Calculated properties

Task: estimate the r²SCAN+rVV10 result for the reaction In-O-H* + ZrCl4 → In-O-ZrCl3* + HCl (next cycle's ligand exchange; following O-H* + InMe3 → O-InMe2* + CH4 and then O-InMe2* + H2O → O-InMe(OH)* + CH4 and then O-InMe(OH)* + H2O → O-In(OH)2* + CH4; the grafted In is bonded to one O and one OH of the surface) on α-cristobalite SiO2(101) with 4.9 single silanols per nm² (1.63 nm² cell) (remark: the starting surface has a lower form; so low a frequency is only rough).
Answer: saddle-point imaginary-mode frequency (lower bound) 120 1/cm